Simulation summary

Formula, Space group, Theory, Result
NiNb₄C₂S₄, P2/m, r2SCAN meta-GGA, nearest-neighbour bond length d(Nb–C) 2.19 Å; nearest-neighbour bond length d(Ni–S) 2.39 Å
lead gallium chloride (Pb₃Ga₂Cl₈), C2/m, r2SCAN+rVV10, nearest-neighbour bond length d(Ga–Cl) 2.74 Å; nearest-neighbour bond length d(Pb–Cl) 2.86 Å